orthorhombic IrZrPr (No. 62); r²SCAN; bulk modulus 92 GPa
hexagonal Co6Si2B (No. 189); r²SCAN; bulk modulus 229 GPa
hexagonal Pd5Sr4As3 (No. 187); r²SCAN; bulk modulus 70 GPa
tetragonal Al8Mn4Y (No. 139); r²SCAN; bulk modulus 96 GPa